First-principles data

Task: estimate the MACE-MPA-0 (machine-learned potential) result for La6Co2Pd [No. 162] (P-31m configuration, 33% heteroatomic pairs).
Answer: formation energy -0.22 eV/atom

Q: What does MACE-MPA-0 (machine-learned potential) give for MgCd3SeSTe2 [No. 8]?
A: The formation energy is -0.70 eV/atom.

Task: estimate the AM05 result for MnFePtNi [No. 47].
Answer: formation energy -0.10 eV/atom

Task: estimate the AM05 result for Sc5HfAu4 [P4/mmm] (remark: doubtful: it includes the strain energy of another functional's geometry).
Answer: formation energy -0.61 eV/atom

Task: estimate the r2SCAN result for PdCo2Sn4 [No. 166].
Answer: formation energy -0.07 eV/atom

Q: What does RPA@r²SCAN give for CoPtNi2Al4 [No. 107] (remark: doubtful: it includes the strain energy of another functional's geometry)?
A: The formation energy is -0.66 eV/atom.

Q: What does MACE-MPA-0 (machine-learned potential) give for Ca4As2ClI [R-3m] (R-3m order with 20% unlike pairs)?
A: The formation energy is -1.41 eV/atom.

Q: What does r2SCAN give for CoIr5Si3 [No. 119] (remark: doubtful)?
A: The formation energy is -0.45 eV/atom.

Q: What does LAK give for TiRuO3 [R3c] (remark: doubtful: it includes the strain energy of another functional's geometry)?
A: The formation energy is -2.36 eV/atom.

Task: estimate the BEEF-vdW result for ZrNb2Si2C5 [No. 156] (P3m1 configuration, 10% heteroatomic pairs) (remark: doubtful: it includes the strain energy of another functional's geometry).
Answer: formation energy -0.01 eV/atom

Q: What does SCAN give for Ba2LuBiO6 [C2/m]?
A: The formation energy is -2.69 eV/atom.

Q: What does r²SCAN-L give for Nb2Ti2BiSb [No. 107]?
A: The formation energy is -0.11 eV/atom.

Q: What does PET-MAD-S 1.6 (machine-learned potential) give for ordered GeS0.2Te0.8 [No. 12]?
A: The formation energy is -0.02 eV/atom.

Q: What does PET-OMAD-S+D3(BJ) (machine-learned potential) give for ZnBi2Te [No. 160]?
A: The formation energy is -0.03 eV/atom.

Task: estimate the HSE06 result for Ag2ScAlS2Te2 [No. 5].
Answer: formation energy -0.85 eV/atom

Task: estimate the PET-OMat-S (machine-learned potential) result for ordered TiGa0.75Al0.25 [No. 25].
Answer: formation energy -0.42 eV/atom

Task: estimate the HSE06 result for BaPb2 [No. 164] (remark: doubtful: it includes the strain energy of another functional's geometry).
Answer: formation energy -0.57 eV/atom

Q: What does MACE-MPA-0 (machine-learned potential) give for Ti2GeSiO8 [No. 82]?
A: The formation energy is -2.62 eV/atom.

Q: What does HSE06 give for Y2AuZn3 [No. 99]?
A: The formation energy is -0.38 eV/atom.

Task: estimate the WC result for W3Cr2 [P4/mmm] (remark: doubtful: it includes the strain energy of another functional's geometry).
Answer: formation energy 0.05 eV/atom

Q: What does HSE06 give for Rb2PbSe2 [Ibam]?
A: The formation energy is -0.94 eV/atom.

Q: What does HSE06 give for Na2H2Te [C2/c]?
A: The formation energy is -0.61 eV/atom.

Task: estimate the PBEsol result for RhCu2Al4 [No. 65].
Answer: formation energy -0.49 eV/atom

Task: estimate the r2SCAN result for HfSnS3Te [No. 156] (remark: doubtful: it includes the strain energy of another functional's geometry).
Answer: formation energy -1.00 eV/atom